Calculated properties

diamond (Fd-3m) with As_C defects at a concentration of 5.5×10²¹ cm⁻³ (site fraction 3.12%), periodic array of neutral dopants, at the undoped r2SCAN lattice, no spin-orbit coupling
functional: DFT (r2SCAN)
remark: the same calculation in HSE06 missed its lab check
m*_opt (undoped host, rigid bands, same electron concentration): 0.467 m_0
unscreened plasma energy of the undoped host in the rigid-band approximation at the same electron concentration: 4.05 eV

gas-phase protolysis Ir(cod)Cp + HCl → Ir(cod)Cl + CpH, cod: 1,5-cyclooctadiene
functional: PBE0-D3(BJ) on a saddle from the learned potential OrbMol-v2
remark: not checked against measurements; DFT didn't confirm this saddle
electronic energy change from the separated reactants to the transition structure on the singlet potential energy surface: 74.5 kJ mol⁻¹

complexation equilibrium [Pb(C2O4)(H2O)2](aq) + C2O4²⁻(aq) ⇌ [Pb(C2O4)2]²⁻(aq) + 2 H2O, ligand, in any protonation state: oxalate
functional: DLPNO-CCSD(T)/CBS//B3LYP-D4 plus ωB97M-V/SMD solvation with no outer waters
remark: the same calculation in ωB97M-V/SMD missed its lab check; the method's mean absolute error on like measurements is 9.5 log units
decadic logarithm of the complexation constant at 25 °C: 8.8

ZnO with 8.33% cation-site Be doping in the layered-hexagonal (h-BN-type) phase, layers held planar, clamped to the wurtzite phase's (0001) plane at -2% biaxial strain, one quasi-random Zn44Be4O48 cell
functional: DFT (LDA)
remark: not checked against measurements
unit-cell edge length a: 3.079 Å
unit-cell parameter c: 5.333 Å

O_i in amorphous InGaZnO4 generated with a cooling rate of 270 K/ps, at a site where it rests at charge 0 as a peroxide ion, with O bonded to Zn at 1.94 Å, Zn at 1.98 Å, and O bonded to Zn at 1.93 Å, In at 2.15 Å, Fermi level at the conduction band minimum, against ½O2
functional: HISS
remark: a learned potential made the glass; not checked against measurements, and a related check on crystals missed; one site in one model; includes a lasting rearrangement of the glass
charged-state formation energy (q = -2): -1.45 eV

Pca2₁ HfO2 with 6.25% Sc on cation sites, compensated by vacancies on 1.56% of O sites, (111) film at -2% biaxial strain, one quasi-random Hf30Sc2O63 cell, uniform polarization reversal with the polar and spacer layers swapping roles
functional: DFT (PBEsol)
remark: the same calculation in r2SCAN+rVV10 missed its lab check; real films switch at far lower fields
forward-switching intrinsic Ec, from the steepest gradient of the energy–polarization path: 13.4 MV/cm
intrinsic coercive field for backward switching, from the steepest slope of the energy path: 11.7 MV/cm

Si2Cl6 adsorbed on Cl-terminated Si(111), with one Cl on each top Si atom, coverage 0.87 per nm², intact
functional: RPBE-D3//r2SCAN+rVV10
remark: not checked against measurements
adsorption energy (negative if bound): -0.32 eV

GeAsSe (No. 52), substitutional boron on the selenium site
functional: hybrid DFT (HSE06)
remark: a charge may not be stable
ε(+/0) − Ev: 1.19 eV
Ec − ε(+/0): 1.10 eV

substitutional fluorine impurity (F_O) in amorphous In-Ga-Zn-O of composition In:Ga:Zn = 3:2:1, at an O site originally bonded to Ga at 2.00 Å, In at 2.15 Å, In at 2.17 Å, In at 2.23 Å
functional: DFT (r2SCAN)
remark: a learned potential made the glass; not checked against measurements; one site in one model
Fermi level, counted upwards from the conduction band minimum, at which the ion takes two electrons and parts into a neutral O vacancy and a distant ion (charge +1): 1.05 eV

alpha-quartz germania (No. 152), vacancy-hydrogen pair (V_O–H_i), charge -1, atom: O with 2 Ge at 1.73 to 1.83 Å, 2.8 Å from the defect
functional: r2SCAN ΔSCF
remark: such values missed their lab check
binding-energy shift of the O 1s photoemission peak from its position in the defect-free material: -1.36 eV
initial-state O 1s binding-energy shift with respect to the pristine crystal: -1.14 eV
screening contribution to the O 1s binding-energy shift with respect to the pristine crystal: -0.22 eV

bare, unpassivated (001) surface of the monoclinic polymorph of HfO2, C atom (bonded to 3 H and Ga, and to Hf of the surface) of intact adsorbed GaMe3, coverage 0.95 per nm²
functional: HSE06 ΔSCF on r2SCAN+rVV10 geometries
remark: its lab check passed, but had no case like this; the surface is metastable, as it has a lower form
C 1s BE (vs. E_vac of the adsorbate-free surface, one-point calibration to experiment): 289.02 eV

amorphous multicomponent oxide with In, Ga and Zn cations in a mole ratio of 3:1:2, H atom (of a hydroxyl; nearest O at 0.973 and 1.85 Å; its O has Ga at 1.89 Å (which has 5 O), In at 2.27 Å (5 O)) at interstitial H (charge -1; as a hydroxyl; nearest metals Ga at 2.4 Å, Ga at 2.5 Å, In at 2.6 Å, In at 2.7 Å and Zn at 3.2 Å)
functional: LAK on r2SCAN geometries
remark: such values missed their lab check, which had only other elements; a learned potential made the glass; it may ionize in a larger cell; metals trap two of the electrons, and in HSE06 such forms are almost never as stable as charge +1
²H C_Q: 0.261 MHz
asymmetry parameter η of the electric field gradient tensor: 0.09

4H-silicon carbide, titanium-nitrogen pair (Ti_Si–N_i), 4H polytype, charge 0, spin 1/2, on the quasi-cubic site of Si, about Cs symmetry, nucleus: Ti with 1 N at 1.92 Å and 4 C at 2.01 to 2.06 Å, part of the defect, 1.92 Å from the atom with the most spin
functional: PBEsol on HSE06 geometries
remark: transition-metal guests' couplings missed their lab check
A_iso(⁴⁷Ti): 3.18 MHz
dipolar hyperfine constant T for ⁴⁷Ti (A∥ = a_iso + 2T): 0.85 MHz

a single Ag adatom on bare GaAs(110)
functional: transition-state theory on HSE06//r2SCAN+rVV10 with r2SCAN+rVV10's prefactor
remark: the same calculation in r2SCAN+rVV10 missed its lab check on barriers
single-path hopping rate in the second most favorable direction at 25 °C: 0.63 s⁻¹
single-path hopping rate in the second most favorable direction at 100 °C: 190 s⁻¹
single-path hopping rate in the second most favorable direction at 250 °C: 120000 s⁻¹
single-path hopping rate in the second most favorable direction at 400 °C: 4.6e+06 s⁻¹

ligand substitution in water ([Ce(C3H2O4)(H2O)8]⁺ + C3H2O4²⁻ ⇄ [Ce(C3H2O4)2(H2O)4]⁻ + 4 H2O), ligand, in any protonation state: malonate
functional: ωB97M-V/SMD//B3LYP-D4 with 12 explicit outer waters
remark: this method missed its lab check; the method's mean absolute error on like measurements is 2.5 log units
decadic logarithm of the complexation constant at 25 °C: 4.5
ΔG° of reaction at 25 °C: -25.7 kJ mol⁻¹

wurtzite aluminum nitride, sulfur-scandium pair (S_N–Sc_Al), charge +1
functional: DFT (r2SCAN)
q_Bader(Al) for one atom 5.6 Å from the defect center: 2.40 e